Computed values

## NiAs-type IrSb(21-30)
PBEsol results
surface formation energy: 1.22 J m-2

## Mg2Ga2SeS4(0001) (space group P-3m1, No. 164)
r2SCAN+rVV10 results
surface formation energy: 0.13 J m-2

## silver sulfide(021) (space group Cmcm, No. 63)
r2SCAN+rVV10 results
remark: perhaps lowered by a distortion
surface formation energy: 0.52 J m-2

## Ba4Zn3Ga5 (space group P-6m2), (10-13) surface
r2SCAN results
surface formation energy: 0.67 J m-2